DFT results

| crystal | system | functional | remark | ΔEB(Y 3d) relative to the same site in the perfect lattice [eV] | Y 3d core-level binding energy shift relative to the average over Y sites in the perfect crystal [eV] |
|---|---|---|---|---|---|
| cubic Y₂O₃ | Oᵢ-Oᵢ pair, charge 0, atom: Y with 7 O at 2.22 to 2.36 Å, 2.2 Å from the defect | PBEsol ΔSCF on r2SCAN geometries | such values missed their lab check, which had only other elements | -0.26 | -0.28 |